formula & case & theory & remark & result \\
\hline
otherwise H-covered Si(110) & band of the bend of SiH bonded to three Si (6 modes per cell) at the reacting site after the step SiH2Cl2(g) → SiHCl2* + H* (at two bonded surface atoms (bare Si and bare Si)), 1.3 nm² cell & r2SCAN+rVV10 & the product may have lower forms & position of the band's lowest-lying mode in the harmonic approximation 615 cm^-1; position of the band's highest-lying mode in the harmonic approximation 651 cm^-1 \\
a-SiO2 & reaction Si-O + H2S → Si-SH + H-O of one molecule with one Si-O bond, one bond chosen as representative, 1.62 Å long, coordination 4 O at the attacked Si and 2 Si at the leaving O, angle at that O 128° & transition-state theory on r2SCAN+rVV10 & not checked against measurements; a learned potential made the glass; may be several orders of magnitude too high; no tunnelling or back reaction & log10 rate coefficient (s⁻¹, molecule already at the bond, 25 °C) -10.4; base-10 logarithm of the per-bond reaction rate in s⁻¹ under equilibrium with the gas phase (p = 1 bar, T = 25 °C) -28.0 \\